Task: estimate the mBEEF result for VTi<sub>3</sub>N<sub>2</sub> in Imma, no. 74 (remark: doubtful: it includes the strain energy of another functional's geometry).
Answer: alloy formation enthalpy from the P42/mnm parent compounds Ti<sub>2</sub>N and V<sub>2</sub>N 0.854 meV per atom